{"compound": "CuTlO2", "space_group": "P63/mmc", "method": "GGA-PBE", "density [g/cm³]": 7.729, "mean distance to the nearest neighbour [Å]": 1.952, "lattice constant a [Å]": 3.550, "lattice constant c [Å]": 11.81, "mean distance from the Tl site to its 6 nearest neighbours [Å]": 2.340}
{"compound": "NiAs-type CrSb", "system": "+1.2% (10-10) biaxial strain", "method": "WC", "net moment [μB/atom]": 1.4}
{"compound": "K2NiF4-type Ba2O4Sn", "system": "under biaxial strain of -3.6% in the (001) plane, other dimensions fixed", "method": "DFT-LDA", "calculated smallest direct gap [eV]": 3.173}
{"compound": "alumotantite (AlO4Ta)", "system": "uniaxially strained by +2% along [010]", "method": "GGA-PBE", "mean electron mass [m_e]": 0.88}
{"compound": "monoclinic CdO2Sn", "space_group": "#11", "system": "at p = 8 GPa", "method": "mBJ", "hole mass (harmonic mean over directions) [m_e]": 0.729}
{"compound": "trigonal Au2GeInNi2Pd2", "space_group": "#156", "system": "at p = 1.5 GPa", "method": "SevenNet-l3i5 (machine-learned potential)", "volume [Å³/atom]": 16}
{"compound": "tetragonal Al2Ga", "space_group": "#139", "system": "at p = 7.5 GPa", "method": "GGA-PBEsol", "volume [Å³/atom]": 15}
{"compound": "orthorhombic Co3Ir3MoTa", "space_group": "#38", "system": "+0.75% (010) biaxial strain", "method": "MACE-MPA-0 (machine-learned potential)", "energy relative to the unstrained cell [meV/atom]": 2.425, "mean in-plane stress, positive in tension [GPa]": 3.802}